Simulation summary

When GaZn2Se3Br (space group P1) is calculated with r2SCAN+rVV10, the formation energy from the elements is -0.81 eV per atom.

When Al2DySi2 (space group P-3m1) is calculated with r²SCAN, the formation energy from the elements is -0.42 eV per atom.